DFT results

compound; space group; theory; remark; result
orthorhombic Pb3O2; Pbcm; r²SCAN+rVV10; -; "crystal density 10.09 g/cm³; formation energy with respect to competing phases 18 meV atom⁻¹; atomisation energy per atom 4.00 eV atom⁻¹; DOS at E_F 0.10 per eV per atom"
Fe3GaO4F4; Pmc21; r²SCAN+U; -; "crystal density 4.39 g/cm³; formation energy with respect to competing phases 33 meV atom⁻¹"
BaMgMoO5; P63/mmc; r²SCAN; -; "crystal density 4.42 g/cm³; formation energy with respect to competing phases 364 meV atom⁻¹; atomisation energy per atom 5.40 eV atom⁻¹"
monoclinic CrVO(PO4); C2/c; r²SCAN; -; "shear modulus 96 GPa; Young's modulus E 244 GPa"
(10-12) hexagonal CoIr surface; P63/mmc; r²SCAN; -; E_vac − E_F 5.06 eV
orthorhombic BaSr2MoSe6; Pca21; r²SCAN; -; magnetic moment per atom 0.00 μB per atom
rhombohedral Fe2MoO6; R3m; r²SCAN+U; -; theoretical band gap E_g 2.37 eV
orthorhombic Co2IrO4; Imma; r²SCAN+U; the magnetic order is undecided; "site magnetic moment (max.) 2.57 Bohr magnetons; magnetisation μ_0M 0.00 T; Fermi-level spin polarization magnitude 41 %; energy by which FM order is favored over the best competing order -12 meV per magnetic atom"
trigonal Ba2Fe6O11; P321; r²SCAN+U; -; "E(trial's own order) − E(lowest order found, collinear or not) 14.9 meV per magnetic atom; energy lowering due to spin noncollinearity with the structure frozen 17.9 meV per magnetic atom; relative spin angle θ for the closest neighbors that are not collinear 120 degrees; energy gain of noncollinear order over the lowest collinear state 14.9 meV per magnetic atom; noncoplanar energy gain ΔE vs. the lowest collinear or coplanar spin arrangement 0.0 meV per magnetic atom; energy of the FM state above the lowest magnetic order (collinear or noncollinear) 288 meV per magnetic atom"
TiCr4B10; P-6m2; r²SCAN; -; "crystal density 5.08 g/cm³; formation energy with respect to competing phases 30 meV atom⁻¹; atomisation energy per atom 5.84 eV atom⁻¹; DOS at E_F 0.26 per eV per atom"
monoclinic ScIn3S6; Pm; r²SCAN+rVV10; -; average volume per atom 23.8 Å^3/atom
MoCu6; P-1; r²SCAN; -; formation energy from the elements 0.03 eV atom⁻¹